When an F atom (bonded to Ir of the surface) of reacted CF2 (split into CF (on Ir and O) and F (on Ir)) on (111) surface of iridium with 25% of its fcc hollows occupied by oxygen in a 2×2 superstructure (coverage 0.98 per nm²) is calculated with r²SCAN ΔSCF on r²SCAN+rVV10 geometries (remark: its lab check passed, but had no case like this; other products may be lower), the binding energy Eb of the fluorine 1s level with respect to the Fermi energy after calibration to one experimental line is 681.88 eV.